DFT results

hydroxyl-terminated monoclinic HfO<sub>2</sub>(-111) with 2.3 terminal and 2.3 bridged OH per nm², band of the torsion of OH bonded to Hf (mixed with the motion of the slab's own bonds; one mode per cell) at the reacting site before the step O-H* + WF6 → O-WF5* + HF, A<sub>cell</sub> = 1.3 nm² by r2SCAN+rVV10 (remark: such values missed their lab check in r2SCAN+rVV10; less sure, as it couples to atoms that were held) → harmonic normal-mode frequency 552 cm^-1